otherwise passivated Si(110):H surface, reaction SiH2CH3* + H* → SiH2* + CH4(g) (elimination from an adsorbed fragment; the group's CH3 leaves with the other site's H) at two bonded surface atoms (Si-SiH2CH3 and Si-H), lateral cell size 1.25 nm²; HSE06-D3(BJ)//r2SCAN+rVV10 with a CCSD(T) cluster correction (remark: not checked against measurements); E_a: 3.11 eV
GaN(0001), with OH on three in four of the top Ga atoms and H2O on the rest, reaction O-H* + MoO2Cl2 → O-MoO2Cl* + HCl (first ligand exchange), lateral cell area of 1.05 nm²; HSE06-D3(BJ)//r2SCAN+rVV10 (remark: r2SCAN+rVV10 missed its lab check on barriers; a higher saddle may lie on the way; a lower path may exist; other bonds change too; the polar slab has an unscreened field); transition-state energy relative to the adsorbed state: 1.73 eV; E_TS relative to separated reactants: 0.38 eV; reverse barrier from the adsorbed products: 1.14 eV; E_a,overall incl. desorption (largest energy increase from any state to a later one): 1.73 eV
β-Si₃N₄(0001) with F and NH coverages of 6.0 and 6.0 nm⁻², respectively, ligand transfer F* + Si(CH3)4 → CH3* + SiF(CH3)3, which hands CH3 to a top Si atom (originally bonded to 3 N and 1 F), A = 1.50 nm² per surface cell; RPBE//r2SCAN+rVV10 (remark: r2SCAN+rVV10 missed its lab check on barriers; a lower path may exist); ΔE‡ relative to the adsorbed state: 3.91 eV; transition state energy with respect to the separated reactants: 4.18 eV; reverse barrier from the adsorbed products: 3.74 eV; E_a,overall (largest rise from any state to a later one, incl. desorption): 4.18 eV
α-cristobalite SiO2(101) with 4.9 single silanols per nm², etch step (*O)2SiF2 + PF5(g) → (*O)SiF3 + *OPF4 (PF5 breaking the Si-O back bond; once the site has reacted with 1 HF), 1.63 nm² cell; rev-vdW-DF2//r2SCAN+rVV10 (remark: r2SCAN+rVV10 missed its lab check on barriers; a barrierless path may exist); intrinsic activation barrier (referenced to the adsorbed reactants): 1.55 eV; TS energy relative to isolated reactants: 1.30 eV; reverse activation energy: 0.85 eV; overall E_a (max. rise from any state to a later state): 1.55 eV
H/Si(001)-(2×1), H-covered everywhere but the reaction site, reaction SiH2CH3* + H* → SiH2* + CH4(g) (elimination from an adsorbed fragment; the group's CH3 leaves with the other site's H) at the two atoms of one dimer (Ge-SiH2CH3 and Ge-H), lateral cell area of 2.36 nm²; HSE06-D3(BJ)//r2SCAN+rVV10 (remark: not checked against measurements); activation energy E_a: 2.54 eV
hydroxylated alpha-Al₂O₃ (0001) surface with 15.3 bridging OH groups per square nanometre, reaction O-H* + SiCl4 → O-SiCl3* + HCl (first ligand exchange), lateral cell area of 1.37 nm²; RPBE//r2SCAN+rVV10 (remark: r2SCAN+rVV10 missed its lab check on barriers); transition-state energy relative to the adsorbed state: 1.18 eV; E_TS relative to separated reactants: 1.40 eV; E_a,overall incl. desorption (largest energy increase from any state to a later one): 1.40 eV
bare Cu(111), reaction C2H5S* + H2O → EtSH + OH* at a full inhibitor layer of ethanethiol (bound by EtSH → C2H5S* + ½ H2; 6.1 per nm²), 1.48 nm² cell; rev-vdW-DF2//r2SCAN+rVV10 (remark: r2SCAN+rVV10 missed its lab check on layers' densities and losses; a lower path may exist); ΔE‡ (from the adsorbed state): 1.01 eV; E_TS relative to the separated reactants: 0.91 eV
otherwise bare Ge(001)-(2×1) strained −1.5% in plane, reaction H* + H* → H2(g) (recombinative desorption) at neighbouring atoms of two dimers in one row (Ge-H and Ge-H), lateral cell area of 2.48 nm²; HSE06-D3(BJ)//r2SCAN+rVV10 (remark: r2SCAN+rVV10 missed its lab check on barriers); activation energy E_a: 1.56 eV; reverse barrier from the adsorbed products: 0.73 eV